Computed values

## Ba2Bi2O5 (No. 14)
r2SCAN results
E_form: -2.09 eV/atom

## Fe7Mn (No. 139)
r2SCAN results
E_form: 0.06 eV/atom

## Cr2Mo (No. 227)
r2SCAN results
E_form: 0.30 eV/atom

## ErNiAs (P63/mmc)
r2SCAN results
E_form: -1.17 eV/atom

## Mg4NiPb (No. 125)
r2SCAN results
E_form: -0.03 eV/atom

## B2Ba3O12Ti3 (No. 189)
r2SCAN results
E_form: -3.22 eV/atom

## Ba7MoNb4O20 (No. 156)
r2SCAN results
E_form: -3.11 eV/atom

## Mn2S4Zn (No. 227)
r2SCAN results
E_form: -0.90 eV/atom

## MnSiY (No. 129), spin-paired calculation
r2SCAN+rVV10 results
E_form: -0.35 eV/atom

## Ni2Cu (P-3m1)
r2SCAN results
E_form: 0.04 eV/atom

## La3PSb2 (No. 164), spin-paired calculation
r2SCAN+rVV10 results
E_form: -1.59 eV/atom

## PtSbSn (No. 10)
r2SCAN results
E_form: -0.47 eV/atom

## BMoW (No. 69)
r2SCAN results
E_form: -0.30 eV/atom

## ytterbium dodecaboride (YbB12) (No. 225)
r2SCAN+rVV10 results
E_form: -0.24 eV/atom

## BBaBiO4 (No. 62)
r2SCAN results
E_form: -2.40 eV/atom

## LiLuO8W2 (No. 13)
r2SCAN results
E_form: -2.74 eV/atom

## As8Cd7Sb8Sn8Zr (No. 1)
r2SCAN+rVV10 results
E_form: -0.09 eV/atom

## Ca3Ga9Pd2 (No. 71)
r2SCAN+rVV10 results
E_form: -0.61 eV/atom

## CdGe2MgP4 (No. 82)
r2SCAN+rVV10 results
E_form: -0.28 eV/atom

## B36SbSc17 (No. 166)
r2SCAN results
E_form: -0.80 eV/atom

## O5Pb2Te (No. 15)
r2SCAN results
E_form: -1.27 eV/atom

## Ba7MgO48Ru16 (No. 157)
r2SCAN results
E_form: -1.62 eV/atom

## Ag2PbGeSe4 (I222)
r2SCAN+rVV10 results
E_form: -0.32 eV/atom

## half-Heusler BiLuPd
r2SCAN+rVV10 results
E_form: -0.96 eV/atom